Simulation summary

monoclinic HfO₂, V_{O}-S_{O}, charge +1, spin 1/2, on the O site with 3 Hf at a mean 2.08 Å and the O site with 3 Hf at a mean 2.08 Å, about C1 symmetry, nucleus: Hf with 7 O at 2.04 to 2.24 Å, 3.89 Å from the atom with the most spin; hybrid DFT (HSE06); atomic spin population (Voronoi partitioning): 0.006 electrons; integrated d spin density inside the atomic PAW sphere: 0.006 electrons
reaction Ni(CH2CHCH2)(Cp)* → Ni(CH2CHCH2)* + (Cp)* on Ni/Si-terminated NiSi(111) precovered with 3.5 CH3 per nm², surface cell area 1.16 nm²; rev-vdW-DF2 (remark: this method missed its lab check on clean surfaces' barriers; the barrier may be far too high, as the path may not begin at the reactant's lowest pose; the layer rearranges into a higher form than its reference, and a lower one may exist; the clean surface was searched harder than the layer; the clean surface's value is doubtful; it binds differently on the clean surface); transition-state destabilization relative to the clean surface, both energies referenced to the gas (positive = less stable): 1.07 eV
amorphous In-Ga-Zn oxide (In:Ga:Zn = 4:1:1), In atom (bonded to 5 O; 3.71 Å from the defect) at interstitial H (charge -1; as H on metal; nearest metals Zn at 1.7 Å, In at 1.9 Å, In at 3.1 Å, Zn at 3.2 Å and In at 3.2 Å); DFT (r2SCAN) (remark: not checked against measurements; a learned potential made the glass; usually not the lowest form at this charge; without the cell's charged background, about 0.2 eV higher per unit of positive charge; with the core hole its sign may differ); In 1s binding energy shift in the initial-state approximation, relative to the In mean in the pristine film: 0.44 eV; initial-state In 1s core-level binding energy shift relative to the same atom in the defect-free structure: -0.01 eV
cubic In₂O₃, V_{In}-Ga_{In}, ground-state configuration in each charge state; hybrid DFT (HSE06) (remark: its two charges lie on unlike sites or axes; a charge isn't stable at this strain; not checked against measurements); defect level E(-1/-3) − Ev, hydrostatic strain with ΔV/V₀ = +1.5%: 2.175 eV
Hf₂Si₂O₅N₂ in non-crystalline form, reaction Si-N + HBr → Si-Br + H-N of one molecule with one Si-N bond, at one 1.75 Å bond picked for a low transition state and as typical, with the attacked Si bonded to 2 O and 2 N, and the leaving N to 3 Si at angles of 110° and 120° to the bond, at the transition state; r²SCAN+rVV10 (remark: a learned potential made the glass; other bonds change too; the attacked bond doesn't fully break; a higher saddle may lie on the way); net Bader charge of the silicon atom under attack: 3.15 e; Bader charge on the leaving N atom: -2.17 e; Bader charge on the Br atom of the molecule: -0.40 e; transferred-H Bader charge: 0.34 e
a 3-atom Nb cluster on monolayer 1T-PtSe2, lowest form found, unreacted with the surface; rev-vdW-DF2 (remark: the same calculation in r2SCAN+rVV10 missed its lab check; rests on an intact structure that is metastable against reacting with the surface; the program warned about an electronic state); binding energy per atom relative to free atoms (positive = bound): 4.97 eV
bare anatase TiO2(101), ordered monolayer of the phosphonic acid C7H9O3P (R-PO(OH)2 → RPO3H* + H*, R = benzyl, H* on a surface anion), 2.58 molecules per nm², 1 per cell; rev-vdW-DF2 (remark: this kind of calculation missed its lab check; such tilts were far too large; protons moved, so the layer isn't quite the equation's product); tail tilt angle θ from the surface normal: 68 °
indium zinc oxide (amorphous, 1 In per 3 Zn), Zn atom (bonded to 4 O; to 5 O without the defect; 2.53 Å from the defect) at an O vacancy (charge 0; the missing O was bonded to 2 In and 2 Zn; nearest metals In at 1.5 Å, In at 2.0 Å, Zn at 2.5 Å, Zn at 2.9 Å and Zn at 3.0 Å); DFT (r2SCAN) (remark: such values missed their lab check; a learned potential made the glass; includes a lasting rearrangement of the glass); ⁶⁷Zn NMR quadrupolar coupling parameter C_Q: -15.9 MHz; quadrupole asymmetry parameter η: 0.64
O-deficient Sr-doped monoclinic ZrO₂ (P21/c), 3.12% of cations replaced by Sr, 1.56% of O sites vacant to balance the dopant and 1.56% more vacant and uncompensated, 0 GPa, Zr₃₁SrO₆₂ quasirandom supercell, single configuration; hybrid DFT (HSE06) (remark: not checked against measurements); computed band gap (counting any defect levels): 1.86 eV
Mo((CH3)3CN)2Cl2 adsorbed on Mo(110) precovered with 24.0 B per nm², surface cell area 1.75 nm²; RPBE//rev-vdW-DF2 (remark: the same calculation in rev-vdW-DF2 missed its lab check on clean surfaces; an adsorbed state may be short-lived; it may split as it lands; the search may have missed a lower arrangement of the layer; the clean surface was searched harder than the layer); change in adsorption energy relative to the clean surface (positive = weaker binding): 2.37 eV
otherwise H-covered diamond(110), reaction NH2* → NH* + H* (decomposition of an adsorbed fragment; the group's H moves to a surface C atom that is bonded to its site) at two bonded surface atoms (C-NH2 and bare C), 1.07 nm² supercell; r²SCAN+rVV10 (remark: charges from the smooth valence density); Bader charge on the reacting C atom in the transition state: -0.10 e; Bader charge on the reacting N atom in the transition state: -0.88 e; Bader charge on the reacting H atom in the transition state: 0.18 e
amorphous InGaZnO₄ surface carrying 6.9 × 10¹⁴ OH/cm², band of the Ga-O stretch of O bonded to Ga and Mo (mixed with the Mo-O stretch of O bonded to Ga and Mo; one mode per cell) at the reacting site after the step O-H* + MoO2Cl2 → O-MoO2Cl* + HCl, cell area 1.2 nm²; DFT-PBEsol (remark: not checked against measurements; one small patch, and a learned potential made the glass; the product may have lower forms; less sure, as it couples to atoms that were held); infrared band strength per cell for out-of-plane polarisation: 6.0 km/mol
β-Si₃N₄(0001) with 6.0 NH₂/nm² and 6.0 NH/nm², band of the twist of CH2 bonded to two C (mixed with the bend of NH bonded to two Si; the lower in wavenumber of 2 such; one mode per cell) at the reacting site after the step Ru(chd)(CO)3 → Ru(chd)(CO)2* + CO (chd = 1,3-cyclohexadiene), cell area 1.5 nm²; r²SCAN+rVV10 (remark: the product may have lower forms); participation of the named motion in the band: 71 %
W in No. 229, molybdenum atoms randomly occupying tungsten lattice sites, c = 25.0/100 per lattice site, no phonons, direction-averaged; r²SCAN + Kubo-Greenwood on PBEsol geometries (remark: the extrapolation to zero broadening is over 20% unsure; spin-orbit coupling, which is left out, would probably raise it); electrical resistivity in the T → 0 limit: 1.2 μΩ·cm; residual resistivity per unit defect concentration: 0.048 μΩ cm per % of sites
clean α-Al₂O₃(0001), N atom (bonded to 2 C and Ta) of intact adsorbed Ta(NtBu)(NEt2)3, adsorbate coverage of 0.73 per nm²; r²SCAN ΔSCF on r²SCAN+rVV10 geometries (remark: its lab check passed, but had no case like this; partly dissociated, with a bond stretched by over 18%); N 1s BE (vs. E_vac of the adsorbate-free surface, one-point calibration to experiment): 403.21 eV
amorphous In-Ga-Zn oxide (In:Ga:Zn = 2:1:1), O atom (bonded to 2 In and 1 Zn; to 3 In and 1 Zn without the defect; 2.78 Å from the defect) at an O vacancy with one H 3.4 Å away (charge -1; as H on metal; the missing O was bonded to 3 In and 1 Zn; the metals nearest to the vacant site are Ga at 1.6 Å, In at 1.7 Å, In at 2.4 Å, Zn at 3.0 Å and In at 3.6 Å); DFT (r2SCAN) (remark: not checked against measurements; a learned potential made the glass; metals trap two of the electrons, and in HSE06 such forms are almost never as stable as charge +1; without the cell's charged background, about 0.2 eV higher per unit of positive charge; with the core hole its sign may differ); O 1s binding energy shift in the initial-state approximation, relative to the O mean in the pristine film: -0.13 eV; initial-state O 1s core-level binding energy shift relative to the same atom in the defect-free structure: -0.07 eV